Q: What does DFT (PBEsol) give for CdRhCl6 (R-3)?
A: The reflectance at 589 nm is 24.89 %, the refractive index at 589 nm is 2.806, the extinction coefficient at 589 nm is 0.676, the refractive index at 193 nm is 1.231 and the extinction coefficient at 193 nm is 0.357.

Task: estimate the rev-vdW-DF2 result for GeH4 (Pmma).
Answer: reflectance at 589 nm 10.28 %, extinction coefficient at 589 nm 0.701, refractive index at 193 nm 1.395 and extinction coefficient at 193 nm 1.237

Q: What does rMS-RPBEl give for BaAu2Al2 (C2/m) (at 0.5 GPa)?
A: The reflectance at 589 nm is 68.42 %, the refractive index at 589 nm is 1.472, the extinction coefficient at 589 nm is 3.540, the refractive index at 193 nm is 1.042 and the extinction coefficient at 193 nm is 1.722.

Q: What does r2SCAN+D3(BJ) give for As2S3 (P21/m)?
A: The reflectance at 589 nm is 49.13 %, the refractive index at 193 nm is 1.304 and the extinction coefficient at 193 nm is 1.910.
Experiment gives As2S3 (amorphous) a refractive index of 2.41 (infrared glass).

Q: What does DFT (PBEsol) give for FeTi2Si2 (C2/m) (-1% biaxial strain in the (001) plane)?
A: The reflectance at 589 nm is 50.31 %, the refractive index at 589 nm is 3.053, the extinction coefficient at 589 nm is 2.855, the refractive index at 193 nm is 2.049 and the extinction coefficient at 193 nm is 2.055.

Q: What does r2SCAN meta-GGA give for CoPdAs (F-43m)?
A: The reflectance at 589 nm is 43.05 %, the extinction coefficient at 589 nm is 2.304 and the extinction coefficient at 193 nm is 1.302.

Task: estimate the AK13 result for TaAs2 (C2/m) (+2.25% shear strain between [010] and [001]).
Answer: reflectance at 589 nm 47.67 %, refractive index at 589 nm 4.700, extinction coefficient at 589 nm 1.854, refractive index at 193 nm 1.710 and extinction coefficient at 193 nm 2.764

Task: estimate the r2SCAN meta-GGA result for CaRuO4 (I41/amd).
Answer: reflectance at 589 nm 14.62 %, refractive index at 589 nm 2.237, extinction coefficient at 589 nm 0.035, refractive index at 193 nm 1.787 and extinction coefficient at 193 nm 1.118

Q: What does WC give for Ti6Al2O (P-3m1) (at 9 GPa)?
A: The reflectance at 589 nm is 55.70 %, the refractive index at 589 nm is 3.233, the extinction coefficient at 589 nm is 3.358, the refractive index at 193 nm is 1.472 and the extinction coefficient at 193 nm is 1.934.

Task: estimate the r2SCAN meta-GGA result for Lu2IrCo (P4/mmm) (at 10 GPa).
Answer: reflectance at 589 nm 50.03 %, refractive index at 589 nm 2.861, extinction coefficient at 589 nm 2.827, refractive index at 193 nm 1.844 and extinction coefficient at 193 nm 2.279

Q: What does DFT (PBEsol) give for Fe2Rh3Ge (P-3m1) (on the lattice of Fe2Co3Ge)?
A: The reflectance at 589 nm is 56.09 %, the refractive index at 589 nm is 3.385, the extinction coefficient at 589 nm is 3.407, the refractive index at 193 nm is 1.561 and the extinction coefficient at 193 nm is 1.841.

Task: estimate the r2SCAN meta-GGA result for Ti3Nb3Au2 (R32).
Answer: reflectance at 589 nm 67.42 %, refractive index at 589 nm 2.865, extinction coefficient at 589 nm 4.499, refractive index at 193 nm 1.436 and extinction coefficient at 193 nm 2.387